DFT results

Task: estimate the RPBE//r2SCAN+rVV10 result for the etch step (*O)2SiF2 + HCl(g) → (*O)SiClF2 + *OH (HCl breaking the Si-O back bond; once the site has reacted with 2 HF) on bare α-quartz SiO2(0001), closed by siloxane bridges (1.44 nm² cell) (remark: r2SCAN+rVV10 missed its lab check on barriers).
Answer: barrier height ΔE‡ above the adsorbed pre-reaction complex 1.40 eV, relative TS energy (separated reactants = 0) 1.47 eV, reverse barrier height 1.00 eV and overall energy barrier (largest rise from any state to a later one) 1.47 eV

Task: estimate the r2SCAN+rVV10 result for the etch step Cl2(g) → Cl (on a further Si) + Cl (on a further Si), with the surface's Si-Si and Si-Si parted, and Si-H formed (the first reaction of Cl2 near the Si-Si back bond of (*Si)SiCl3; once the site has reacted with 2 HCl) on Si(111) terminated with one H per outermost Si atom (in-plane supercell area: 1.15 nm2) (remark: this method missed its lab check on barriers; another bond may react more easily).
Answer: barrier height measured from the adsorbed state 0.74 eV, transition-state energy vs. reactants at infinite separation 0.49 eV, activation energy of the reverse reaction 1.33 eV and overall barrier (largest rise from any state to a later one) 0.74 eV

Task: estimate the r2SCAN+rVV10 result for the reaction SnCl2(g) + H* → SnHCl2* (insertion in a surface bond) at a surface Ge atom on Ge(001)-(2×1):H (2.56 nm² simulation cell) (remark: not checked against measurements; a lower path may exist).
Answer: ΔE‡ (from the adsorbed state) 1.45 eV, saddle-point energy relative to the separated reactants 0.68 eV, activation energy of the reverse reaction 1.37 eV and overall energy barrier (largest rise from any state to a later one) 1.45 eV